Compound & Symmetry & Theory & Remark & Formation energy per atom [eV atom⁻¹] \\
\hline
Pd3PtSn8 & No. 221 & PET-MAD-S 1.6 (machine-learned potential) & - & -0.4 \\
CaZnSO & No. 25 & DFT-PBEsol & - & -1.6 \\
Ni2AlP & No. 14 & DFT (LDA) & doubtful: it includes the strain energy of another functional's geometry & -0.6 \\
LaSc2Ga4 & Immm & PET-MAD-S 1.6 (machine-learned potential) & - & -0.7 \\
CrB-type NbB & - & r2SCAN+D3(BJ)-ATM & - & -0.9 \\
ordered In0.4Ga0.6Sb & No. 119 & SOGGA & doubtful: it includes the strain energy of another functional's geometry & 0.0 \\
La2Ni3Pd3Au & Cm & DFT-PBEsol & - & -0.5 \\
Bi2LaAlO6 & R3 & WC & doubtful: it includes the strain energy of another functional's geometry & -2.1 \\
SrMgZn & No. 129 & N12 & doubtful: it includes the strain energy of another functional's geometry & -0.1 \\
V3Rh2 & No. 139 & DFT-HSE06 & doubtful: it includes the strain energy of another functional's geometry & -0.4 \\
KRbCoF6 & F-43m & DFT-PBEsol & doubtful & -2.3 \\
Ti2SnN & No. 160 & DFT (LDA) & doubtful: it includes the strain energy of another functional's geometry & -1.3 \\
ordered Mg0.2Hg0.8Se0.1S0.7Te0.2 & No. 5 & DFT-r2SCAN & doubtful & -0.5 \\
Rh8Pt & No. 139 & r2SCAN+SOC & doubtful: it includes the strain energy of another functional's geometry & 0.0 \\
ordered Rb0.75K1.25PdSSe & No. 1 & AM05 & doubtful: it includes the strain energy of another functional's geometry & -0.9 \\
CoPS & No. 31 & MACE-MPA-0 (machine-learned potential) & - & -0.6 \\